## NaNpI4 in C2/m
HSE06 results
theoretical Eg^dir: 2.69 eV

## K2Pb(BO3)2 in R-3m
HSE06 results
theoretical Eg^dir: 2.06 eV
bandgap calculated with spin–orbit coupling (SOC): 2.09 eV
theoretical direct gap Eg,dir with spin-orbit coupling included: 2.09 eV

## C11H13N3O8 in P-1
HSE06 results
theoretical Eg^dir: 4.27 eV
bandgap calculated with spin–orbit coupling (SOC): 4.15 eV

## KBiMgI6 in P312
HSE06 results
theoretical Eg^dir: 3.53 eV
bandgap calculated with spin–orbit coupling (SOC): 2.32 eV
theoretical direct gap Eg,dir with spin-orbit coupling included: 2.34 eV